DFT results

At the r2SCAN meta-GGA level, RuNiAl2 in P4/mmm shows a density of states within about 0.2 eV of the Fermi energy of 0.327 states/eV per atom and a mean Fermi speed of 5.557 10⁵ m/s.